First-principles data

Compound & Space group & System & Method & Result \\
\hline
InAl₃B₂As₆ & P1 & germanium on the boron site (GeB) (site 1 of 2), 1 in 4 & DFT (PBEsol) & calculated energy separation between the highest filled and lowest empty states 0.000 eV \\
tetradymite-type Sb₂SeTe₂ & R3̄m & - & optB86b-vdW & calculated energy separation between the highest filled and lowest empty states 0.022 eV \\
Ga₄Al₃P₃As₄ & R3m & neutral interstitial phosphorus (Pᵢ), 42-atom cell & AM05 & calculated energy separation between the highest filled and lowest empty states 0.000 eV \\
TlSe-type In₀.₅Ga₀.₅Te & - & - & BEEF-vdW & calculated energy separation between the highest filled and lowest empty states 0.000 eV \\
CsCdCl₂Br & P4/mmm & selenium on the chlorine site (SeCl), 1 in 12 & HSE06 hybrid DFT & calculated energy separation between the highest filled and lowest empty states 1.738 eV; total spin moment ms of the cell 1 Bohr magnetons; highest spin magnetic moment among all atomic sites 0.535 Bohr magnetons \\
Pb₄Sn₃S₅Se₂ & Cm & - & r²SCAN-L & calculated energy separation between the highest filled and lowest empty states 0.163 eV \\
K₁₈Ba₁₈Sb₁₇Te & R3m & - & HSE06 hybrid DFT & calculated energy separation between the highest filled and lowest empty states 0.000 eV \\
3R-AgInO₂ & - & rhodium on the indium site (RhIn), 1 in 7 & DFT (PBEsol) & calculated energy separation between the highest filled and lowest empty states 0.068 eV \\
CaLa₂RuO₆ & P2₁/c & neutral calcium-on-ruthenium antisite defect (CaRu), 40-atom cell & HSE12s & calculated energy separation between the highest filled and lowest empty states 0.000 eV; total spin moment ms of the cell 8 Bohr magnetons; highest spin magnetic moment among all atomic sites 1.964 Bohr magnetons \\
KCuTe & P6̄m2 & neutral copper-site vacancy (VCu), 24-atom cell & r²SCAN+rVV10 & calculated energy separation between the highest filled and lowest empty states 0.000 eV \\
GeAs₂Te₄ & R3̄m & - & rVV10 & calculated energy separation between the highest filled and lowest empty states 0.197 eV \\
HgSnAs₂ & I4̄2d & - & BEEF-vdW & calculated energy separation between the highest filled and lowest empty states 0.000 eV \\
Ga₆PAs₂Sb₃ & P3m1 & neutral hydrogen at an interstitial site (Hᵢ), 36-atom cell & AM05 & calculated energy separation between the highest filled and lowest empty states 0.000 eV \\
ordered In₀.₆₂₅Ga₀.₃₇₅As & R3 & - & AK13 & calculated energy separation between the highest filled and lowest empty states 0.046 eV \\
Mg₂InSbN₄ & Pmn2₁ & germanium on the antimony site (GeSb), 1 in 4 & DSH & calculated energy separation between the highest filled and lowest empty states 1.427 eV; total spin moment ms of the cell 1 Bohr magnetons; highest spin magnetic moment among all atomic sites 0.530 Bohr magnetons \\
Hg₂Zn₃S₃Se₂ & R3m & neutral selenium-on-sulfur antisite defect (SeS) (site 1 of 3), 40-atom cell & optPBE-vdW & calculated energy separation between the highest filled and lowest empty states 0.000 eV \\